Calculated properties

compound & space group & case & functional & remark & result \\
\hline
4H-SiC & P63mc & Cr on C's site, on the 2a site with 4 Si neighbours at a mean 1.89 Å & HSE06 & - & distance from the Cr atom to its nearest neighbour, C (charge +3) 2.12 Å; displacement of the Cr atom from the lattice site (charge +3) 1.32 Å; distance from the Cr atom to its nearest neighbour, C (charge +2) 2.13 Å; displacement of the Cr atom from the lattice site (charge +2) 1.34 Å; distance from the Cr atom to its nearest neighbour, C (charge +1) 2.14 Å; displacement of the Cr atom from the lattice site (charge +1) 1.32 Å \\
otherwise H-passivated Ge(110) surface & - & reaction PH3(g) → PH2* + H* (dissociative adsorption) at two bonded surface atoms (bare Ge and bare Ge), 1.36 nm² simulation cell & r2SCAN+rVV10 & - & P-Ge distance at the transition state (a bond that the reaction forms) 2.34 Å; H-Ge distance at the transition state (a bond that the reaction forms) 1.94 Å; P-H distance at the transition state (a bond that the reaction breaks) 1.67 Å; lower bound on the transition state's imaginary frequency 895 cm-1 \\
amorphous InGaZnO4 generated with a cooling rate of 270 K/ps & - & O atom (bonded to 1 In and 2 Ga; 3.84 Å from the defect) at an O vacancy (charge 0; the missing O was bonded to 2 In and 1 Ga; nearest metals Ga at 1.6 Å, In at 1.7 Å, In at 2.5 Å, In at 3.5 Å and In at 3.5 Å) & HSE06 on r2SCAN geometries & such values missed their lab check; a learned potential made the glass & quadrupole coupling C_Q of ¹⁷O 4.71 MHz \\
gas-phase reaction MoF6 + SiH4 → MoHF5 + SiH3F & - & - & r2SCAN-D4//PBE0-D3(BJ) & not checked against measurements & activation enthalpy at 298 K (one step, from separated reactants) 87.4 kJ/mol \\
non-polar orthorhombic (Pbcn) HfO2 & - & clamped to the polar phase's (101) plane at +2% biaxial strain, in its own lowest orientation & PBEsol & not checked against measurements & energy relative to the polar Pca21 film 49.4 meV per formula unit \\
reaction 5 TaF5(g) + 37/8 Si2Cl6(g) + 111/8 H2(g) → Ta5Si3(s) + 25/4 SiF4(g) + 111/4 HCl(g) & - & - & ωB97M-V with measured sublimation enthalpies and rev-vdW-DF2's formation energy of the solid & this method missed its lab check & reaction enthalpy at 298 K 7.68 eV \\
dissociation AlH(Me-amd)* → AlH* + Me-amd* on the Rh(111) surface & - & Me-amd: N,N'-dimethylacetamidinate & r2SCAN+rVV10//rev-vdW-DF2 & the same calculation in rev-vdW-DF2 missed its lab check; DFT didn't follow the whole path; the slab's lower magnetic state isn't used & activation barrier from the adsorbed reactant 0.80 eV \\
tetragonal BaTiO3 & P4mm & Zn on Ti's site, with the pure elements as reservoirs & rev-vdW-DF2 with HSE06 band edges & the perfect host is probably unstable at 0 K; not checked against measurements & formation energy with Fermi level in mid gap 6.45 eV; most stable charge with Fermi level in mid gap -2 e \\
NH/α-quartz SiO2(0001), geminal silanol density 9.7 nm⁻² & - & molecularly adsorbed at 0.70 per nm² & r2SCAN+rVV10 & at best metastable, as a reacted form is lower in r2SCAN+rVV10 & shortest bond from adsorbate N to surface Si 1.84 Å; shortest bond from adsorbate N to surface O 1.54 Å; shortest hydrogen bond (O-H···N, from the surface's H to the acceptor) 1.72 Å; largest change in N-H bond length on adsorption -0.019 Å \\
solid Zr(C9H18NO)3(NMe2) (C9H18NO has SMILES CC(C)(C)N=C([O-])C(C)(C)C) & - & molecular crystal, space group P21/c, 4 formula units per primitive cell, an ordered model of a disordered crystal & rev-vdW-DF2 & - & density 1.214 g/cm³; lattice constant along the unique axis 17.260 Å \\
gaseous furan⁺ & - & doublet, cation of: furan & ωB97X-D3(BJ) & - & C-H bond length 1.080 Å; shortest C-C bond length 1.377 Å; longest C-C bond length 1.411 Å; C-O bond length 1.343 Å \\
a shorted capacitor of tetragonal (P4mm) BaTiO3 (001) between RuO2-ended SrRuO3(001) electrodes & - & 9 cation planes thick, ending in BaO, cubic perovskite SrRuO3 strained to fit the film, abrupt single-domain model, polarity named as it started & PBEsol on r2SCAN+rVV10 geometries & not checked against measurements; the film is so thin that its interfaces distort its middle; the film lost most of its polarization as it relaxed & out-of-plane electric field in the film (negative if it opposes the polarization) -0.4 MV/cm \\
gaseous WH2Cp2 & - & - & PBE0-D3(BJ) & - & shortest W-C distance (centre to ligand) 2.216 Å; longest W-C distance (centre to ligand) 2.33 Å; W-H distance (centre to ligand) 1.692 Å; intrinsic atomic orbital charge on the central W 0.70 e; Bader charge on the central W 1.53 e \\
zinc- and zirconium-codoped wurtzite AlN, with 16.7% and 16.7% of cation sites occupied, respectively & - & (0001) film, -3% biaxial strain, one Al32Zn8Zr8N48 SQS & PBEsol & the same calculation in r2SCAN+rVV10 missed its lab check & optical permittivity perpendicular to c 5.78; optical permittivity along c 6.03 \\
Si (elemental silicon) & Fd-3m & brittle cleavage along a (111) sheet of Ti solutes occupying Si lattice sites, 1.95 Ti atoms/nm² (1 per 4 primitive surface cells), charge-neutral supercell, cleaved between atomic layers 2.36 Å apart & r2SCAN & not checked against measurements & change in the rigid work of separation per Ti atom (from the pure crystal's) -0.44 eV; peak traction (in rigid separation) 20.5 GPa; relative change in the peak traction (from the pure crystal's) -7.8 % \\
beta-trisilicon tetranitride & - & Si antisite on the N site, lowest-energy structure taken separately for each charge & DD-r2SCAN & the supercell may bias an open shell's anisotropy; not checked against measurements & slope of the formation energy with tensile biaxial strain in the (001) plane (charge +2, Fermi level at the valence band top) -654 meV/%; slope of the formation energy with tensile strain under uniaxial stress along [100] (charge +2, Fermi level at the valence band top, minimum over orientations) -241 meV/%; slope of the formation energy with tensile strain under uniaxial stress along [100] (charge +2, Fermi level at the valence band top, maximum over orientations) -150 meV/% \\
gas-phase dissociation InMe2(SH) → InMe2 + SH & - & - & B2GP-PLYP-D3(BJ)//ωB97X-D3(BJ) & not checked against measurements & bond dissociation energy at 0 K 3.39 eV \\
the gas-phase dissociation PdCl⁻ → Pd + Cl⁻ & - & - & ωB97M-V//ωB97X-D3(BJ) & not checked against measurements & dissociation energy at 0 K 1.14 eV \\
gaseous BiH2Et & - & - & PBE0-D3(BJ) & - & Bi-H distance (centre to ligand) 1.790 Å; Bi-C distance (centre to ligand) 2.263 Å; intrinsic atomic orbital charge on the central Bi 0.41 e; Bader charge on the central Bi 0.85 e \\
gaseous CF2I & - & name: difluoroiodomethyl radical & binary-encounter-Bethe (BEB) theory on Hartree-Fock orbitals with an ωB97M-V threshold & not checked against measurements & total electron-impact ionization cross section at 10 eV 0.0830 Å²; total electron-impact ionization cross section at 12 eV 0.515 Å²; total electron-impact ionization cross section at 15 eV 1.56 Å²; total electron-impact ionization cross section at 20 eV 3.05 Å²; total electron-impact ionization cross section at 30 eV 5.36 Å²; total electron-impact ionization cross section at 50 eV 7.37 Å² \\
SiH2Cl(a) → SiHCl(a) + H(a) on the Si-terminated (110) face of Mo3Si & - & - & RPBE//rev-vdW-DF2 & not checked against measurements & reaction energy (each species adsorbed separately) 0.14 eV \\
zirconium-doped HfO2 in the monoclinic P21/c structure (25% of cation sites, layer-by-layer filling of adjoining cation planes perpendicular to the ferroelectric phase's a axis) & - & Hf24Zr8O64 cell at its equilibrium lattice parameters & r2SCAN+rVV10 & not checked against measurements & mean optical permittivity 4.66 \\
pristine TiN(100) & - & reaction MoO2Cl2 → MoO2Cl* + Cl* at a full inhibitor layer of hexamethyldisilazane (bound by SiMe3(NHSiMe3) → Si2C6H18N* + ½ H2; 1.7 per nm²), less one molecule per cell,, 1.78 nm² periodic slab model & rev-vdW-DF2//r2SCAN+rVV10 & not checked against measurements; its electronic state is in doubt & transition-state energy (relative to the separated reactants) -3.54 eV; activation barrier (from the adsorbed state) 0.78 eV; shift of the transition-state energy by the inhibitor (inhibited less uninhibited surface, each at its best site) -0.28 eV; reaction energy (from the separated reactants to the adsorbed products) -3.85 eV \\
the reaction CH3CH2CH2C* → CH2CH2CH2C* + H* on Ru(0001) & - & - & rev-vdW-DF2 & not checked against measurements & reaction energy (each species adsorbed separately) -0.31 eV \\